Within hybrid DFT (HSE06), monoclinic Y6CN2O3 (C2/m, no. 12) is found to have a calculated band gap of 0.00 eV.

tetragonal PdFeScZr (I4/mmm, no. 139) was studied in DFT (r2SCAN), where its calculated band gap equals 0.00 eV.

Within GW (G₀W₀@PBEsol), B3As2Sb (I-4m2) (-2% biaxial strain in the (001) plane) is found to have a calculated band gap of 1.09 eV.

Within hybrid DFT (HSE06), tetragonal Al2Ga2InP5 (I-4m2, no. 119) is found to have a calculated band gap of 2.05 eV.

Cu3Au-type Ni3Pt (+1% (110) biaxial strain) was studied in hybrid DFT (HSE06), where its calculated band gap equals 0.00 eV.

Within hybrid DFT (HSE06), K2TlInCl8 (I-4) is found to have a calculated band gap of 3.98 eV.

Within hybrid DFT (HSE06), trigonal GaB2NAs2 (P3m1, no. 156) (external pressure of 6 GPa) is found to have a calculated band gap of 1.02 eV.

tetragonal InCu2Ca (P4/mmm, no. 123) was studied in MS2, where its calculated band gap equals 0.00 eV.

Within DD-PBE0, monoclinic ordered Ba2Se0.5S2.5 (Cm, no. 8) is found to have a calculated band gap of 2.93 eV.

Within hybrid DFT (HSE06), Al5P2As2Sb (I-4m2) is found to have a calculated band gap of 1.54 eV.

Within WC, hexagonal Al3Cu2Y (P6/mmm, no. 191) is found to have a calculated band gap of 0.00 eV.

Within SCAN+rVV10, LaY3O4F4 (I4mm) is found to have a calculated band gap of 5.08 eV.